Simulation summary

With ωB97M-V//r2SCAN+rVV10, we obtain for the reaction C2H5O* + H* → EtOH at a full inhibitor layer of ethanol (bound by EtOH + OH* → C2H5O* + H2O; 3.4 per nm²) on a-SiO₂ with a surface OH coverage of 4.1 per nm² (1.45 nm² cell) (remark: r2SCAN+rVV10 missed its lab check on layers' densities and losses; a lower path may exist; one patch of a glass that a learned potential made; the products lie above the transition state; the slab has a lower form) an activation energy of 1.69 eV.

With ωB97M-V//r2SCAN+rVV10, we obtain for the reaction Mo(CO)6 → Mo(CO)5* + CO on dimerized Si(100)-(2×1) slab bearing one OH per dimer along one side of the row and one H per dimer along the other (1.18 nm² cell) (remark: r2SCAN+rVV10 missed its lab check on barriers) an activation barrier relative to the adsorbed state of 1.42 eV and an apparent activation energy relative to the separated reactants of 0.84 eV.

Calculations on the reaction InCH3(g) + H* → InH(CH3)* (insertion in a surface bond) at a surface Ga atom on GaN(0001) with adsorbed H (H on three top atoms in four, 1.05 nm² cell) with r2SCAN+rVV10 (remark: not checked against measurements) yield an Ea from the adsorbed state of 1.71 eV and a TS energy vs. separated reactants of -0.65 eV.

Calculations on the reaction NiCp2 → C10H9Ni* + H* (by C-H scission; NiCp2 = bis(cyclopentadienyl)nickel) on bare Ru(0001) surface (1.01 nm² cell) with RPBE//r2SCAN+rVV10 (remark: r2SCAN+rVV10 missed its lab check on barriers; crowded by its periodic images; the adsorbed molecule has a nearly broken bond) yield an activation barrier relative to the adsorbed state of 0.39 eV.

With RPBE//r2SCAN+rVV10, we obtain for the etch step (*Ge)3GeH + H2(g) → (*Ge)2GeH2 + *GeH (H2 breaking the Ge-Ge back bond) on Ge(111) with a monolayer of H (one on each outermost Ge atom) (1.25 nm² cell) (remark: r2SCAN+rVV10 missed its lab check on barriers) an Ea (from the adsorbed state) of 2.84 eV, an ETS (relative to separated reactants) of 2.86 eV and a reverse activation barrier of 1.52 eV.

Calculations on the reaction MoO2Cl* + H2 → MoHOCl(OH)* on a-HfO₂ (6.7 OH/nm²) bearing O-MoO₂Cl* from O-H* + MoO₂Cl₂ → O-MoO₂Cl* + HCl (1.19 nm² cell) with optB88-vdW//r2SCAN+rVV10 (remark: not checked against measurements; a lower path may exist; one patch of a glass that a learned potential made) yield an activation barrier relative to the adsorbed state of 1.52 eV and an apparent activation energy relative to the separated reactants of 1.39 eV.

Calculations on the etch step Cl2(g) → 2 Cl (together on the site's own Si), with the surface's Ge-Si (the named bond) and Si-Cl parted (the first reaction of Cl2 near the Si-Ge back bond of (*Ge)(*Si)SiCl2; once the site has reacted with 1 Cl2) on Si₀.₅Ge₀.₅(100)-(2×1) slab with every dimer atom bonded to a single Cl (1.22 nm² cell) with rev-vdW-DF2//r2SCAN+rVV10 (remark: r2SCAN+rVV10 missed its lab check on barriers; a higher saddle may lie on the way; another bond may react more easily; includes the strain of a crowded layer; one random arrangement of the alloy) yield an Ea from the adsorbed state of 0.65 eV, an ETS relative to the separated reactants of 0.45 eV, a reverse activation barrier, Ea,rev of 2.35 eV and an overall energy barrier (largest energy rise from any state to any later state) of 0.65 eV.

Calculations on the reaction Si3H8(g) + H* → SiH3* + Si2H6(g) (exchange with a surface group; the molecule's Si atom gives one of its own H atoms to the leaving group, and takes the surface's) at a surface Si atom on H-passivated Si(001)-(2×1) with one C atom immediately below the reaction site (2.36 nm² cell) with rev-vdW-DF2//r2SCAN+rVV10 (remark: not checked against measurements; a lower path may exist; the saddle covers only part of the step) yield an Ea from the adsorbed state of 1.72 eV, a TS energy vs. separated reactants of 1.28 eV, an Ea,rev (from adsorbed products) of 1.69 eV and an overall kinetic barrier for reaction and desorption (largest cumulative climb between any state and a later one) of 1.72 eV.

With r2SCAN+rVV10, we obtain for the reaction PH3(g) → PH2* + H* (dissociative adsorption) at the two atoms of one dimer (bare Si and bare Si) on clean Si(001)-2x1, one subsurface Ga just under the site (2.36 nm² cell) (remark: this method missed its lab check on barriers; the adsorbed state is at another site) an Ea from the adsorbed state of 0.74 eV.

With r2SCAN+rVV10, we obtain for the reaction [C2H3O2]* + Hf(NEtMe)4 → NEtMe* + [C2H3O2]Hf(NEtMe)3 (Hf(NEtMe)4 = tetrakis(ethylmethylamido)hafnium) at a full inhibitor layer of acetic acid (bound by AcOH + NH2* → C2H3O2* + NH3; 4.3 per nm²), less one molecule per cell, on amorphous Si₃N₄, surface groups: 4.3 NH₂/nm² + 4.3 NH/nm² (1.16 nm² cell) (remark: not checked against measurements; crowded by its periodic images; from a constrained structure, not a true saddle; its edge-sharing tetrahedra may be unusually reactive; one patch of a glass that a learned potential made; the slab has a lower form) an activation barrier relative to the adsorbed state of 2.15 eV.

Calculations on the reaction O-H* + MoO2Cl2 → O-MoO2Cl* + HCl on TiN(111), with a full layer of O in the places of the next N, and H on one O in three (0.93 nm² cell) with rev-vdW-DF2//r2SCAN+rVV10 (remark: r2SCAN+rVV10 missed its lab check on barriers; crowded by its periodic images; the adsorbed molecule is an ion; the path was followed in a higher electronic state) yield an activation barrier relative to the adsorbed state of 0.77 eV.

With r2SCAN+rVV10, we obtain for the reaction B2H6(g) → BH3* + BH3(g) (dissociative adsorption) at the two atoms of one dimer (bare Si and bare Si) on otherwise H-covered Si(001)-2×1, with one Sb atom just under the site (2.36 nm² cell) (remark: this method missed its lab check on barriers; the products lie above the transition state; the saddle covers only part of the step) an Ea from the adsorbed state of 0.82 eV, a TS energy vs. separated reactants of 0.60 eV and an overall kinetic barrier for reaction and desorption (largest cumulative climb between any state and a later one) of 1.13 eV.

With rev-vdW-DF2//r2SCAN+rVV10, we obtain for the reaction SiHCl3(g) → SiHCl2* + Cl* (dissociative adsorption) at the two atoms of one dimer (bare Si and bare Si) on H-terminated Si(001)-(2×1) apart from the reaction site, with one subsurface As atom directly below the reaction site (2.36 nm² cell) (remark: r2SCAN+rVV10 missed its lab check on barriers) an Ea from the adsorbed state of 0.28 eV, a TS energy vs. separated reactants of -0.11 eV, a barrier for the reverse reaction of 1.43 eV and an overall activation energy, largest rise from any state to a later one of 0.28 eV.

With ωB97M-V//r2SCAN+rVV10, we obtain for the reaction O-H* + SiMe2(tBu)(NMe2) → O-SiMe2(tBu)* + HNMe2 (SiMe2(tBu)(NMe2) = (tert-butyl)(dimethylamino)dimethylsilane) on amorphous Al2O3 with 7.2 OH per nm² (1.11 nm² cell) (remark: r2SCAN+rVV10 missed its lab check on barriers; one patch of a glass that a learned potential made; the saddle may be that of another motion; the slab has a lower form) an activation barrier relative to the adsorbed state of 1.17 eV and an apparent activation energy relative to the separated reactants of 0.07 eV.

With HSE06-D3(BJ)//r2SCAN+rVV10 with a ωB97M-V cluster correction, we obtain for the reaction Si2H6(g) → SiH3* + SiH3* (dissociative adsorption; SiH3 goes to the P atom and SiH3 to the Si atom) at the two atoms of one dimer (bare Si and bare P) on otherwise H-covered Si(001)-2×1 (2.36 nm² cell) (remark: r2SCAN+rVV10 missed its lab check on barriers) an Ea from the adsorbed state of 0.68 eV, a TS energy vs. separated reactants of 0.12 eV and an overall activation energy, largest rise from any state to a later one of 0.68 eV.

Calculations on the ligand transfer Cl* + H(Me2amd) → Me2amd* + HCl (Me2amd = N,N'-dimethylacetamidinate), which hands Me2amd to a top Zn atom (originally bonded to 4 Cl) on exposed (100) plane of delta-phase ZnCl₂ (1.82 nm² cell) with ωB97M-V//r2SCAN+rVV10 (remark: r2SCAN+rVV10 missed its lab check on barriers; a lower path may exist; no saddle was found; other bonds change too; the product has a lower form) yield an Ea from the adsorbed state of 2.82 eV.

Calculations on the reaction SiMe3(NHSiMe3) → C6H18NSi2* + H* (by C-H scission; SiMe3(NHSiMe3) = hexamethyldisilazane) on bare Mo(110) (1.12 nm² cell) with RPBE//r2SCAN+rVV10 (remark: r2SCAN+rVV10 missed its lab check on barriers) yield an activation barrier relative to the adsorbed state of 0.64 eV and an apparent activation energy relative to the separated reactants of 1.58 eV.

Calculations on the reaction O-H* + RuCpEt(CO)2 → O-Ru(C5H5)(CO)2* + C2H6 (RuCpEt(CO)2 = dicarbonyl(cyclopentadienyl)(ethyl)ruthenium) on Cu2O(100) with 5.6 bridging OH per nm² (a model of copper's native oxide) (1.43 nm² cell) with optB88-vdW//r2SCAN+rVV10 (remark: r2SCAN+rVV10 missed its lab check on barriers) yield an activation barrier relative to the adsorbed state of 1.64 eV and an apparent activation energy relative to the separated reactants of 0.78 eV.

Calculations on the reaction aniline → C6H6N* + H* (by C-H scission) on bare Cu(100) surface (1.01 nm² cell) with RPBE//r2SCAN+rVV10 (remark: r2SCAN+rVV10 missed its lab check on barriers) yield an activation barrier relative to the adsorbed state of 1.05 eV and an apparent activation energy relative to the separated reactants of 1.82 eV.

With r2SCAN on r2SCAN+rVV10 geometries, we obtain for the reaction Si-N + H2 → Si-H + H-N of one molecule with one Si-N bond in hydrogenated amorphous silicon carbonitride (SiCN:H) with 39% H (modelled as Si36N22C28H54) (at the bond with the lowest transition state found) (remark: barely checked against measurements; the glass is a bond-switching model; probably about 0.2 eV too low, to judge by coupled cluster on molecules; the attacked bond doesn't fully break) a reaction barrier measured from the molecule's most stable state beside the bond of 1.69 eV.

With r2SCAN+rVV10, we obtain for the etch step *WF + *F → WF2(g) (the W is an adatom, and takes F from the terrace) on W(110) with 0.9 F/nm² on the terrace (1.13 nm² cell) (remark: not checked against measurements) an activation barrier of 0.57 eV, a reverse activation barrier relative to the adsorbed products of 0.80 eV and an overall barrier height with desorption, max(Ej − Ei) for state j after state i of 6.52 eV.

With r2SCAN+rVV10, we obtain for the etch step HF(g) → F (on 1 Zr) + H (on 1 O) (HF splitting its H-F bond, starting over Zr and O) on hydroxylated monoclinic ZrO2(-111), with 4.5 bridging OH per nm² (1.33 nm² cell) (remark: not checked against measurements; no saddle was found; the barrier from the intact adsorbed state is unknown) an activation energy relative to the start of the reaction path of 0.00 eV.

With optB88-vdW//r2SCAN+rVV10, we obtain for the reaction SiMe2(NMe2)2 → SiMe2(NMe2)* + NMe2* (SiMe2(NMe2)2 = bis(dimethylamino)dimethylsilane) on amorphous TiO2 with 4.1 OH per nm² (1.46 nm² cell) (remark: r2SCAN+rVV10 missed its lab check on barriers; a lower path may exist; one patch of a glass that a learned potential made) an activation barrier relative to the adsorbed state of 1.02 eV and an apparent activation energy relative to the separated reactants of -0.40 eV.

Calculations on the reaction Si-O + HF → Si-F + H-O of one molecule with one Si-O bond in Si₂N₂O with an amorphous structure (at the bond with the lowest transition state found) with r2SCAN on r2SCAN+rVV10 geometries (remark: barely checked against measurements; a learned potential made the glass; probably about 0.2 eV too low, to judge by coupled cluster on molecules; the molecule may have easier ways to react; the attacked bond doesn't fully break) yield a reaction barrier measured from the molecule's most stable state beside the bond of 0.62 eV.